DFT results

Ti2W (space group No. 139) / PBEsol+DMFT / largest lasting moment of a d shell in the paramagnet 0.210 μB / largest instantaneous moment of a d shell 1.631 μB / mass enhancement of the quasiparticles 1.155